First-principles data

α-cristobalite SiO2 (101) with silanol number α_OH = 4.9 nm⁻² (single silanols), Sn atom (in a molecule with no bond to the surface; bonded to 4 N) of intact adsorbed Sn(NMe2)4, surface concentration Γ = 0.61 nm⁻²; r2SCAN+rVV10; shortest bond length Sn-N: 2.03 Å; longest bond length Sn-N: 2.07 Å; height above the adsorbate-free surface's top heavy atom: 2.6 Å